Simulation summary

KRbAgRhF$_6$ (F$\bar{4}$3m, No. 216) was studied in PET-MAD-S 1.6 (machine-learned potential) (remark: doubtful: the cell and its end members may not have kept one structure), where its mixing energy relative to Rb$_2$AgRhF$_6$ and K$_2$AgRhF$_6$ in the Fm$\bar{3}$m structure equals 0.558 meV per atom.